DFT results

At the LDA level, VZr2Se3S3 (P1) (remark: doubtful: it includes the strain energy of another functional's geometry) shows an energy relative to the composition-weighted average of VZr2S6 and VZr2Se6 in their P-31m forms of 2.031 meV/atom.